Formula; Symmetry; Case; Theory; Remark; Result
tetragonal IrCs₂Br₅; P4/mmm, tetragonal; -; r2SCAN meta-GGA; doubtful: the cells may be in different spin or electronic states, so their differences needn't come from the stated change; DOS within ~0.2 eV of EF 0.653 states/eV per atom
tetragonal BiAg₃Se₄; I4̄2m, tetragonal; (001)-plane biaxial strain: +2.4%; MS2; -; DOS within ~0.2 eV of EF 0.480 states/eV per atom
rhombohedral Co₃AgRu₃; R3m, rhombohedral; -; r2SCAN meta-GGA; doubtful; atomic volume 13.2 Å³/atom
trigonal Ga₂Pd₄Mg₃; P3̄m1, trigonal; (0001)-plane biaxial strain: -1.2%; SOGGA; -; atomic volume 14.9 Å³/atom
monoclinic ordered Cs₀.₅Rb₀.₅Ag₃Se₂; Cm, monoclinic; -; r2SCAN meta-GGA; -; calculated lowest direct band-gap energy E_dir 0.435 eV
AgAu4PdSn2; Pmm2; -; SG4; -; atomic volume 17.9 Å³/atom
orthorhombic BiBa₃As₄; Immm, orthorhombic; -; optB88-vdW; without LO-TO splitting; top zone-centre optical mode 216 cm⁻¹
rhombohedral ordered Mg₀.₂₅Cd₀.₇₅S₀.₅Se₀.₅; R3m, rhombohedral; -; TASK; -; hole eff. mass (directional harmonic avg.) 0.516 m_0
M-type TaLuO₄; C2/c, monoclinic; (001)-plane biaxial strain: +1%; r2SCAN meta-GGA; doubtful; conduction-band effective mass 1.52 m_0
orthorhombic PtMoB₂; Pnma, orthorhombic; -; r2SCAN meta-GGA; -; DOS within ~0.4 eV of EF 0.260 states/eV per atom
monoclinic TaHfZr₂C₂N₂; C2/m, monoclinic; -; HSE06 hybrid DFT; -; DOS within ~0.4 eV of EF 0.243 states/eV per atom
rhombohedral SnTaCa₂O₆; R3, rhombohedral; -; MACE-MPA-0 (machine-learned potential); without LO-TO splitting; top zone-centre optical mode 700 cm⁻¹